Calculated properties

Calculations on gaseous NbCl5 (name: niobium pentachloride) with ωB97M-V//ωB97X-D3(BJ) yield a Nb 4d share of the extra electron's orbital in the relaxed anion of 66 %, a Cl 3p share of the extra electron's orbital in the relaxed anion of 27 %, a share of the extra electron's orbital in the relaxed anion that lies outside the free atoms' occupied shells of 6 % and a root-mean-square radius of the extra electron's orbital in the relaxed anion of 1.6 Å.
With ωB97M-V//ωB97X-D3(BJ), we obtain for gaseous Nb(NtBu)(OH) (name: (tert-butylimido)(hydroxo)niobium) (remark: a ground state's spin is unsure) a Nb 4d share of the extra electron's orbital in the relaxed anion of 75 %, a Nb 5s share of the extra electron's orbital in the relaxed anion of 13 %, a share of the extra electron's orbital in the relaxed anion that lies outside the free atoms' occupied shells of 7 % and a root-mean-square radius of the extra electron's orbital in the relaxed anion of 1.6 Å.
With ωB97M-V//ωB97X-D3(BJ), we obtain for gaseous NbCl5(OH2) (name: aquapentachloroniobium) a Nb 4d share of the extra electron's orbital in the relaxed anion of 67 %, a Cl 3p share of the extra electron's orbital in the relaxed anion of 26 %, a share of the extra electron's orbital in the relaxed anion that lies outside the free atoms' occupied shells of 7 % and a root-mean-square radius of the extra electron's orbital in the relaxed anion of 1.6 Å.
With ωB97M-V//ωB97X-D3(BJ), we obtain for gaseous NbO2F (name: fluorodioxoniobium) a Nb 4d share of the extra electron's orbital in the relaxed anion of 47 %, a Nb 5s share of the extra electron's orbital in the relaxed anion of 34 %, a O 2p share of the extra electron's orbital in the relaxed anion of 8 %, a share of the extra electron's orbital in the relaxed anion that lies outside the free atoms' occupied shells of 10 % and a root-mean-square radius of the extra electron's orbital in the relaxed anion of 1.7 Å.
With ωB97M-V//ωB97X-D3(BJ), we obtain for gaseous NbMe2 (name: dimethylniobium) (remark: a ground state's spin is unsure) a Nb 4d share of the extra electron's orbital in the relaxed anion of 94 %, a H 1s share of the extra electron's orbital in the relaxed anion of 5 % and a root-mean-square radius of the extra electron's orbital in the relaxed anion of 1.4 Å.
With ωB97M-V//ωB97X-D3(BJ), we obtain for gaseous NbI (name: niobium monoiodide) (remark: a ground state's spin is unsure) a Nb 4d share of the extra electron's orbital in the relaxed anion of 88 %, a I 5p share of the extra electron's orbital in the relaxed anion of 7 %, a share of the extra electron's orbital in the relaxed anion that lies outside the free atoms' occupied shells of 6 % and a root-mean-square radius of the extra electron's orbital in the relaxed anion of 1.6 Å.
Calculations on gaseous NbCl (name: niobium monochloride) with ωB97M-V//ωB97X-D3(BJ) (remark: a ground state's spin is unsure) yield a Nb 4d share of the extra electron's orbital in the relaxed anion of 85 %, a Cl 3p share of the extra electron's orbital in the relaxed anion of 6 %, a share of the extra electron's orbital in the relaxed anion that lies outside the free atoms' occupied shells of 9 % and a root-mean-square radius of the extra electron's orbital in the relaxed anion of 1.6 Å.
With ωB97M-V//ωB97X-D3(BJ), we obtain for gaseous NbO(OH)2 (name: dihydroxooxoniobium) a Nb 4d share of the extra electron's orbital in the relaxed anion of 55 %, a Nb 5s share of the extra electron's orbital in the relaxed anion of 40 % and a root-mean-square radius of the extra electron's orbital in the relaxed anion of 1.9 Å.